DFT results

compound & case & method & remark & result \\
\hline
a-InGaZnO4 (low density, 5.24 g/cc) & In atom (bonded to 6 O at 2.05 to 2.34 Å), defect-free, quenched sample 5 & LAK on r2SCAN geometries & such values missed their lab check, which had only other elements; a learned potential made the glass & ¹¹⁵In NMR quadrupolar coupling parameter C_Q -287 MHz \\
amorphous SiO2 surface bearing 4.1 Si-CH3 groups per square nanometer & etch step (*O)3Si(CH3) + H2O(g) → (*O)2Si(CH3)(OH) + *OH (H2O breaking the Si-O back bond), at the Si that starts bonded to O at 1.62, O at 1.64, O at 1.67 and C at 1.85 Å, whose 1.62 Å bond breaks, 1.45 nm² cell & r2SCAN+rVV10 & not checked against measurements; one patch of a glass that a learned potential made; one site of one small amorphous model & pre-reaction adsorption energy (negative = favorable) -0.37 eV; energy of reaction from isolated reactants to product at the most favorable site sampled -1.65 eV \\